At the r²SCAN+rVV10 level, an ultrathin sheet of rhombohedral B2O3 (space group R-3c) (4 layers) shows an E_vac − E_CBM of 1.99 eV. At the DFT (PBEsol) level, a (11-20) film of NaBiS2 (about 8 Å thick ({110} on the underlying cubic axes), with Y for the outermost Bi) shows an E_vac − E_CBM of 2.36 eV. At the DFT (PBEsol) level, a Zn atom occupying a Ga lattice site in a sheet of gallium sulfide (GaS) (1 in 18) (remark: doubtful) shows an E_vac − E_CBM of 5.84 eV. At the HSE06@PBE level, the (110) surface of LiAsSe2 (space group C2/m) (16.2 Å film) (remark: doubtful: the cells may differ in a second way, such as a distortion that only some of them made, so their differences needn't come from the stated change) shows an E_vac − E_CBM of 4.61 eV. At the DFT (PBE) level, the trigonal In2NP(11-20) surface (space group P3m1) (9.7 Å film) shows an E_vac − E_CBM of 4.74 eV. According to DFT (PBE), the (11-20) face of trigonal scandium copper sulfide (ScCuS2) (space group P3m1) (5.6 Å film) has an E_vac − E_CBM of 3.97 eV. According to DFT-LDA, an ultrathin sheet of rhombohedral ordered In0.5Ga0.5Se0.5Te0.5 (space group R3m) (1 layer) (remark: doubtful) has an E_vac − E_CBM of 4.76 eV. According to DFT (r2SCAN), an ultrathin sheet of cadmium chloride (CdCl2) has an E_vac − E_CBM of 3.73 eV. According to DFT (r2SCAN), the (010) face of orthorhombic cadmium antimonide (CdSb) (space group Pbca) (4.1 Å film) has an E_vac − E_CBM of 3.52 eV. At the DFT (PBE) level, the α-H2Mg(100) surface (space group P42/mnm) (9.0 Å film) shows an E_vac − E_CBM of 2.66 eV. According to DFT (PBEsol), the monoclinic Cd2IP3(001) surface (space group C2/c) (11.1 Å film) (remark: doubtful: a missing or small moment may come from starting with too little spin, or none) has an E_vac − E_CBM of 4.89 eV. According to HSE06@PBE, the (001) surface of clinopyroxene MgGeO3 (space group C2/c) (7.6 Å film) has an E_vac − E_CBM of 4.26 eV.